Computed values

Nb₂O₅ in Pmmn (+2.4% equibiaxial strain in (001)) was studied in DFT-PBE, where its lattice constant a equals 3.932 Å, its lattice constant b equals 13.32 Å, its lattice constant c equals 3.960 Å, its density equals 4.256 g/cm³, its mean distance to the nearest neighbour equals 1.888 Å and its shortest distance from O to its first shell of neighbours equals 1.797 Å. When unstrained Nb2O5 (phase not stated) is measured, the density is 4.47 g/cm³ (given as specific gravity). Within DFT-PBE, GaIn₃As₄ in Amm2 (under 6 GPa pressure) is found to have a volume of 26 Å³/atom. Within HSE06@PBE, Ga₇InP₅As₃ in Cm (under uniaxial strain of +2% in the [010] direction, other dimensions fixed) (remark: doubtful: the k-mesh, or the interpolation on it, may be too coarse) is found to have a calculated band gap of 1.3 eV. Within DFT-PBEsol, 8H-ZnS in P63mc (-4.5% biaxial strain in the (0001) plane) is found to have a static dielectric constant of 9. In the lab, unstrained ZnS (sphalerite, F-43m) shows a static permittivity of 8.3 (mineral).